{"formula": "Sr3V2O8", "sg": "R-3m", "case": "+3% biaxial strain in the (10-10) plane, other dimensions held", "xc": "DFT-PBEsol", "lowest optical phonon at the zone centre (negative if imaginary) [cm⁻¹]": -86.52, "mean electronic relative permittivity": 3.791, "long-wavelength refractive index (mean over directions)": 1.947}
{"formula": "WCu2", "sg": "P6/mmm", "case": "on the lattice of TiCu2", "xc": "MACE-MPA-0 (machine-learned potential)", "lowest optical phonon at the zone centre (negative if imaginary) [cm⁻¹]": 105.6}
{"formula": "Y4Au3Li", "sg": "P4/mmm", "case": "-1.2% biaxial strain in the (001) plane", "xc": "DFT-HSE06", "lowest optical phonon at the zone centre (negative if imaginary) [cm⁻¹]": 40.08}
{"formula": "Ruddlesden-Popper dibarium stannate", "sg": "I4/mmm", "case": "uniaxial strain ∥ [100]: +3%", "xc": "DFT-PBEsol", "lowest optical phonon at the zone centre (negative if imaginary) [cm⁻¹]": 82.01, "mean lattice thermal conductivity at 300 K [W/(m K)]": 3.456, "lattice thermal conductivity across the c axis at 300 K [W/(m K)]": 3.557, "lattice thermal conductivity along the c axis at 300 K [W/(m K)]": 3.253, "mean lattice thermal conductivity at 300 K with a single isotope of each element [W/(m K)]": 3.466}